Computed values

formula; space group; theory; ΔEf [eV/atom]
Al4P2AsSb; R3m, no. 160; PBEsol; -0.37
CsCuSe; Cmcm, no. 63; MACE-MPA-0+D3(BJ) (machine-learned potential); -0.66